rev-vdW-DF2 run on α-cristobalite SiO2(101) surface with 4.9 single silanol groups per nm², band of the bend of OH bonded to Si (mixed with the Si-O stretch of OH bonded to Si; one mode per cell) at the reacting site after the step O-HfCl3* + H2Se → O-HfCl2(SeH)* + HCl (earlier: HfCl4 binds at O-H and loses Cl as HCl), cell area 1.6 nm² (remark: such values missed their lab check in r2SCAN+rVV10; the product may have lower forms) finished: harmonic frequency ω = 987 cm⁻¹
r2SCAN+rVV10 run on hydroxyl-terminated monoclinic HfO2(-111) with 2.3 terminal and 2.3 bridged OH per nm², gain peak (mostly the scissor of CH2 bonded to Al and C) in the infrared difference spectrum (after less before, reacting groups only, field normal to the surface, 20 cm-1 line width) of the step O-H* + AlEt3 → O-AlEt2* + C2H6, cell area 1.3 nm² (remark: such values missed their lab check in r2SCAN+rVV10; the product may have lower forms) finished: harmonic frequency ω = 1434 cm⁻¹